compound  symmetry  method  calculated band-gap energy [eV]
In$_{2}$Al$_{2}$SbAs$_{3}$  Cmmm  PBEsol+D3  0.00
In$_{3}$AlP$_{2}$Sb$_{2}$  Amm2  HSEsol  0.58